orthorhombic RuNiCu (Imm2), P = 7.5 GPa by DFT (PBEsol) → density of states within about 0.2 eV of the Fermi energy 1.440 states/eV per atom, Fermi velocity averaged over the Fermi surface 2.116 10⁵ m/s
trigonal TaOsAgO6 (P312) by DFT (PBEsol) → density of states within about 0.2 eV of the Fermi energy 0.452 states/eV per atom, spin polarization near the Fermi level 29.87 %, maximum spin magnetic moment on a single atom 1.223 Bohr magnetons
rhombohedral ZrTiV3Ni (R3m) by r2SCAN meta-GGA → density of states within about 0.2 eV of the Fermi energy 0.924 states/eV per atom
hexagonal Y3PdNiCuAl3 (P-6) by DFT (PBEsol) → density of states within about 0.2 eV of the Fermi energy 0.771 states/eV per atom
cubic Co2InGe (Fm-3m) by r2SCAN meta-GGA → density of states within about 0.2 eV of the Fermi energy 0.378 states/eV per atom, Fermi velocity averaged over the Fermi surface 5.646 10⁵ m/s, spin polarization near the Fermi level -5.34 %, GH 11.77 GPa, VRH-averaged elastic modulus E 34.41 GPa, stiffness matrix element C11 219.7 GPa
LaPdCuLi (R3m) by WC → density of states within about 0.2 eV of the Fermi energy 0.506 states/eV per atom, Fermi velocity averaged over the Fermi surface 4.245 10⁵ m/s
delafossite PdCoO2 (R-3m), +1.5% shear strain between [1-100] and [0001] by HSE12s → density of states within about 0.2 eV of the Fermi energy 0.071 states/eV per atom, total energy per atom referenced to zero strain 0.510 meV/atom, shear stress 1.083 GPa
Nb3WAl2B2 (P3m1) by MS-B86bl → density of states within about 0.2 eV of the Fermi energy 0.364 states/eV per atom
tetragonal ZrNi5Ag2 (I4/mmm) by WC → density of states within about 0.2 eV of the Fermi energy 0.614 states/eV per atom
tetragonal HfRh2Cu (P4/mmm) by HSE06 hybrid DFT → density of states within about 0.2 eV of the Fermi energy 0.410 states/eV per atom, Fermi velocity averaged over the Fermi surface 5.556 10⁵ m/s
SnTe (P63/mmc) by HSE06 hybrid DFT → density of states within about 0.2 eV of the Fermi energy 0.126 states/eV per atom
monoclinic Ni4In2SnSb (Pm) by HSEsol → density of states within about 0.2 eV of the Fermi energy 0.334 states/eV per atom
tetragonal Nb3ZnIn2 (P4/mmm) by r²SCAN+rVV10 → density of states within about 0.2 eV of the Fermi energy 0.400 states/eV per atom
CuSn2 (Fm-3m) by PBEsol+SOC (remark: doubtful) → density of states within about 0.2 eV of the Fermi energy 0.484 states/eV per atom, Fermi velocity averaged over the Fermi surface 10.49 10⁵ m/s
tetragonal Ir2Ni2GeSi (P4mm) by r2SCAN meta-GGA → density of states within about 0.2 eV of the Fermi energy 0.845 states/eV per atom, GH 63.82 GPa, VRH-averaged elastic modulus E 176.1 GPa, stiffness matrix element C11 298.3 GPa, stiffness matrix element C12 209.8 GPa, stiffness matrix element C13 200.9 GPa
LaWO4 (Cmmm) by HSE06 hybrid DFT → density of states within about 0.2 eV of the Fermi energy 0.337 states/eV per atom, GH 56.04 GPa, VRH-averaged elastic modulus E 152.0 GPa, ν_VRH 0.356, polycrystalline longitudinal elastic wave velocity vl 5.798 km/s, shear sound speed (polycrystalline) 2.740 km/s
CuGePSe (R3m) by HSE06 hybrid DFT → density of states within about 0.2 eV of the Fermi energy 0.031 states/eV per atom
tetragonal Cd3HgS3Se (P4/mmm) by DFT-LDA → density of states within about 0.2 eV of the Fermi energy 0.170 states/eV per atom
Ba2Al2P2O (I4/mmm) by DFT (PBEsol) → density of states within about 0.2 eV of the Fermi energy 0.399 states/eV per atom
monoclinic In2Zr2Se3S3 (Pm), (001) plane strained biaxially by +3% by DFT-LDA → density of states within about 0.2 eV of the Fermi energy 0.657 states/eV per atom
tetragonal WNi5Al4 (P4/mmm), (001) plane strained biaxially by +1.5% by r²SCAN+SOC → density of states within about 0.2 eV of the Fermi energy 0.591 states/eV per atom
tetragonal Y4HfRh5 (P4/mmm) by DFT-LDA → density of states within about 0.2 eV of the Fermi energy 0.493 states/eV per atom
rhombohedral Y4As3 (R-3m), P = 4 GPa by DFT (PBEsol) → density of states within about 0.2 eV of the Fermi energy 0.350 states/eV per atom
trigonal HfCo2NiSi5 (P3m1) by DFT (PBEsol) → density of states within about 0.2 eV of the Fermi energy 0.395 states/eV per atom
tetragonal HfIr2Cu (P4/mmm) by LAK → density of states within about 0.2 eV of the Fermi energy 0.864 states/eV per atom, Fermi velocity averaged over the Fermi surface 2.963 10⁵ m/s
hexagonal PbRhO3 (P6_3/mmc) by WC → density of states within about 0.2 eV of the Fermi energy 0.567 states/eV per atom
monoclinic Zr3VAu2 (Cm) by r2SCAN meta-GGA → density of states within about 0.2 eV of the Fermi energy 0.868 states/eV per atom
tetragonal Ag2Cu5 (I4/mmm), starting from the I4/mmm structure by BEEF-vdW → density of states within about 0.2 eV of the Fermi energy 0.286 states/eV per atom
tetragonal FeNi6Ge (P4/mmm), under uniaxial strain of +1.6% in the [001] direction by DFT (PBEsol) → density of states within about 0.2 eV of the Fermi energy 0.750 states/eV per atom, spin polarization near the Fermi level -40.46 %, maximum spin magnetic moment on a single atom 2.881 Bohr magnetons, magnetocrystalline anisotropy per atom (positive favours an easy axis over an easy plane) 0.011 meV/atom, uniaxial magnetocrystalline anisotropy constant Ku (positive for easy axis) 0.160 MJ/m³, orbital contribution to the magnetic moment of the most magnetic element 0.051 Bohr magnetons
Ba2CuO3 (Immm), +3.6% biaxial strain in the (001) plane by SCAN → density of states within about 0.2 eV of the Fermi energy 0.115 states/eV per atom, total energy per atom referenced to zero strain 18.46 meV/atom, average in-plane stress (tensile positive) 4.748 GPa
rhombohedral HfTi3C3Si (R3m), under uniaxial strain of +0.5% in the [0001] direction by HSE06 hybrid DFT → density of states within about 0.2 eV of the Fermi energy 0.248 states/eV per atom, total energy per atom referenced to zero strain 0.315 meV/atom, uniaxial stress (tension positive) 1.639 GPa
VFe5 (Cmmm) by r2SCAN meta-GGA (remark: doubtful) → density of states within about 0.2 eV of the Fermi energy 0.434 states/eV per atom, spin polarization near the Fermi level -15.37 %, maximum spin magnetic moment on a single atom 2.592 Bohr magnetons